With DFT (PBEsol), we obtain for Al3Zr (Pm-3m) (at 12 GPa) a mean density of states in a window of roughly ±0.2 eV centred on E_F of 0.409 states/eV per atom and a mean magnitude of the group velocity on the Fermi surface of 7.791 10⁵ m/s.

Calculations on RbScTe2 (R-3m) with r2SCAN meta-GGA yield an atomic volume of 34.3 Å³ per atom.